DFT results

crystal & case & theory & remark & NQCC C_Q for ¹⁷O [MHz] \\
\hline
amorphous multicomponent oxide with In, Ga and Zn cations in a mole ratio of 5:1:6 & O atom (bonded to 2 In and 1 Zn; to 1 In and 3 Zn without the defect; 2.88 Å from the defect) at interstitial H (charge -1; as H on metal; nearest metals Zn at 1.6 Å, Zn at 1.7 Å, In at 2.7 Å, In at 3.4 Å and Ga at 3.6 Å) & HSE06 on r²SCAN geometries & such values missed their lab check; a learned potential made the glass; usually not the lowest form at this charge; includes a lasting rearrangement of the glass & 4.06 \\